Simulation summary

* YAuZnAl2 [I4mm]: HSE12s volume 19.2 A^3/atom
* TiSiO4 [Pnc2]: PBEsol bulk modulus K 263 GPa
* In2SbP [P-4m2]: PBEsol lattice thermal conductivity at 300 K, averaged over x, y and z 12.17 W/(m K), κph(300 K) perpendicular to the c axis 13.00 W/(m K), c-axis component of the lattice thermal conductivity tensor at 300 K 10.52 W/(m K), average κL at 300 K (isotopically pure) 12.22 W/(m K)
* LiScPb2O6 [#146]: M06-SX calculated E_gap 2.62 eV